1. [010]-tilt symmetric (305) grain boundary in WSi2 (C11b structure): PBEsol + Landauer transport (remark: the same calculation in r2SCAN missed its lab check on pure metals' clean boundaries; a lower structure may exist; sensitive to the cell, as the crystal has few channels) specific resistance 11.1 fΩ m², mean electron reflection probability 64.7 %, Landauer conductance per area 0.05825 ×10¹⁵ S/m²
2. N-terminated rock-salt TaN(111) / C11b MoSi2(110) junction, listed from the bottom up, matched at 7:3 surface cells, strained by up to 2.6%, each crystal's close-packed rows turned from the last one's by 19°: PBEsol + Landauer transport (remark: the same calculation in r2SCAN missed its lab check on sharp joins of pure metals; an idealized interface; a layer is distorted or partly rebuilt; this functional has a lower form; sensitive to the cell, as the crystal has few channels) specific resistance 22.0 fΩ m²
3. the (10-13) twin boundary in WC-type TaN: PBEsol with spin–orbit coupling + Landauer transport (remark: the same calculation in r2SCAN missed its lab check on pure metals' clean boundaries; sensitive to the cell, as the crystal has few channels; may not be converged) specific resistance 187 fΩ m², mean electron reflection probability 73.5 %, Landauer conductance per area 0.003936 ×10¹⁵ S/m²
4. fcc Ir(111) / Ir2Si-terminated MnP-type IrSi(101) junction, listed from the bottom up, matched at 12:3 surface cells, strained by up to 1.8%, close-packed rows parallel: r2SCAN + Landauer transport (remark: this method missed its lab check on sharp joins of pure metals; an idealized interface; may not be converged) specific resistance 6.10 fΩ m², mean electron reflection probability (incident from the lower Ir) 93.7 %, mean electron reflection probability (incident from the upper IrSi) 48.0 %, Landauer conductance per area 0.1161 ×10¹⁵ S/m²
5. the (30-32)[1-210] symmetric tilt grain boundary in hcp Hf: LAK + Landauer transport (remark: the same calculation in r2SCAN missed its lab check) specific resistance 2.95 fΩ m², mean electron reflection probability 60.0 %, Landauer conductance per area 0.2034 ×10¹⁵ S/m²